DFT results

GAM predicts that the (100) surface of Sr5Se4Te in I4/m (9.9 Å film) has an electron affinity χ of 2.15 eV.
AM05 predicts that Co incorporated on the Mn sublattice in tetragonal H5 Mn1 Rb3 in #140 (on 1 of 4 sublattice sites) (remark: not the ground state) has a total spin moment per cell of 18 μB and a maximum atom-resolved spin moment of 4.126 μB.
HSE06 gives Ni incorporated on the Pt sublattice (site 5 of 6) in monoclinic Pd4 Pt6 Si5 in #5 (on 1 of 12 sublattice sites) (remark: doubtful: it includes the strain energy of another functional's geometry) a ΔE_sub of 0.86 eV.
PBEsol predicts that a neutral vacant Ge site (site 6 of 6) in triclinic Ge6 S1 Te5 in #1 (24 atoms per supercell) has an average nearest-neighbor outward relaxation at the defect site of -0.018 Å and a maximum host-atom displacement Δr_max of 0.539 Å.
PBEsol predicts that triclinic Hf1 Mg1 Sb4 Sr1 Zr1 in #2 has a mixing enthalpy with respect to P2/m Mg2HfZrSb4 and P2/m Sr2HfZrSb4 of 23.75 meV per atom.
r2SCAN gives orthorhombic ordered Ga0.5Al0.5Sb in #31 a harmonic average of the effective mass of holes over crystal directions of 0.160 m_e.
HSE06 gives P incorporated on the C sublattice (next to 1 H) in monoclinic ZnC4H2O4 in #15 (6.25% P substitution) a calculated ε(lowest unoccupied) − ε(highest occupied) of 2.252 eV, a total spin moment per cell of 1 μB and a maximum atom-resolved spin moment of 0.157 μB.
r2SCAN gives K incorporated on the La sublattice (13-fold site) in orthorhombic Ag1 La2 Mg4 Rh1 in #38 (on 1 of 8 sublattice sites) a cell parameter a of 8.263 Å, a unit-cell parameter b of 4.506 Å, a c-axis length of 10.52 Å, an avg. dopant–NN distance (13 neighbors) of 3.488 Å and a volumetric strain based on volume per atom of 0.827 %.
MACE-MPA-0+D3(BJ) (machine-learned potential) predicts that monoclinic Al2 As3 Ga3 P1 Sb1 in #5 has a longitudinal sound speed in the polycrystalline material of 5.175 km s⁻¹, a transverse acoustic velocity vT in polycrystalline form of 2.747 km s⁻¹ and a Debye temperature ΘD from the average sound velocity of 320.0 K.
WC gives hexagonal Br1 Cs1 (10-10) in #194 (12.9-Å-thick slab) an ionization potential (IP) of 4.67 eV. Measurements on Br1 Cs1 (Pm-3m) find an ionisation energy of 7.29 eV (photoelectric threshold).
HSE06 predicts that Ta incorporated on the Ti sublattice in tetragonal Mo5 Nb2 Ti1 in #139 (on 1 of 4 sublattice sites) has an electronic density of states near the Fermi level (within about 0.4 eV) of 0.596 states/eV per atom.
HSE03 predicts that rhombohedral Co1 Cu5 Sn6 (11-20) in #148 (3.5-Å-thick slab) (remark: doubtful) has an electronic density of states near the Fermi level (within about 0.2 eV) of 0.399 states/eV per atom.